When Ga2Se2Te in I41md (-1.5% biaxial strain in the (001) plane) is calculated with SOGGA, the effective mass of electrons is 0.31 m₀.
We ran rev-vdW-DF2 on BiAt3 in R-3 and found that its effective mass of electrons is 0.32 m₀.
We ran r2SCAN on Mg4PbS3Se2 in Imm2 and found that its effective mass of electrons is 1.23 m₀.
When Zn2Hf7O16 (zinc hafnium oxide) in R-3 is calculated with r2SCAN, the effective mass of electrons is 0.53 m₀.
We ran r2SCAN+D4 on InSH in Pm (+1% uniaxial strain along [001]) and found that its effective mass of electrons is 0.32 m₀.
When Y3Sc3Ta2O14 (yttrium scandium tantalum oxide) in C2 is calculated with mBJ, the effective mass of electrons is 1.44 m₀.
When VCs3O2S2 in Imm2 is calculated with r2SCAN (remark: doubtful), the effective mass of electrons is 2.42 m₀.
We ran r2SCAN+D3(BJ) on C6H10INO2 in P-1 and found that its effective mass of electrons is 3.34 m₀.
We ran r2SCAN on ZnAg2SnS4 (zinc silver tin sulfide) in I222 and found that its effective mass of electrons is 0.42 m₀.
When Ta2SrP2O11 in Cm is calculated with r2SCAN, the effective mass of electrons is 1.04 m₀.
When P3AsS6 in P21/m is calculated with r2SCAN+D3(BJ), the effective mass of electrons is 0.30 m₀.
We ran r2SCAN on Cu2HgTiS4 (copper mercury titanium sulfide) in I-42m (+1.5% [100] uniaxial strain) and found that its effective mass of electrons is 0.66 m₀.
When β-silicon nitride (-1.6% [0001] uniaxial strain) is calculated with GFN1-xTB (tight binding), the effective mass of electrons is 1.20 m₀. In the lab, Si3N4 (amorphous) shows an electron mass of 0.5 m_e (film, approximate value).
When KAuH3 (potassium gold hydride) in I4/mmm is calculated with r2SCAN (remark: doubtful), the effective mass of electrons is 0.25 m₀.
We ran PBEsol+U on CdLi2SiSe3Te in Cm and found that its effective mass of electrons is 0.18 m₀.
When SnGe5N8 in F-43m is calculated with rev-vdW-DF2, the effective mass of electrons is 0.15 m₀.